Calculations on an O atom (bonded to 1 In, 2 Ga and 1 Zn; 2.89 Å from the defect) at an O vacancy (charge 0; the missing O was bonded to 2 In, 1 Ga and 1 Zn; nearest metals In at 1.8 Å, Zn at 1.9 Å, Ga at 2.2 Å, In at 2.7 Å and Zn at 3.2 Å) in amorphous InGaZnO₄ with LAK on r²SCAN geometries (remark: such values missed their lab check; a learned potential made the glass) yield a C_Q(¹⁷O) of -2.65 MHz.